Simulation summary

| formula | method | remark | relative energy of substitutional Ti, referenced to the most stable Ti state there [eV] | substitutional titanium–ruthenium vacancy pair energy relative to the most stable titanium state there [eV] |
|---|---|---|---|---|
| Ti diffusion along the Σ7 (0001) twist grain boundary in hcp Ru | DFT (PBEsol) | the same calculation in r2SCAN missed its lab check | 0.00 | 1.47 |